formula, symmetry, functional, "near-Fermi-level density of states (DOS, window half-width ≈ 0.4 eV) [states/eV per atom]"
NbZrPt2S8, C2/m, rVV10, 0.280